DFT results

* Hf3LaN4 in P6_3/mmc: G0W0@r2SCAN inelastic lifetime τ of 2 eV electrons in the G0W0 approximation 7.0 fs, G₀W₀ IMFP for 2 eV electrons 3.4 nm, G₀W₀ IMFP for 5 eV electrons 0.6 nm, τ_h at 2 eV (G₀W₀) 3.7 fs, hole IMFP at 2 eV (G0W0) 2.45 nm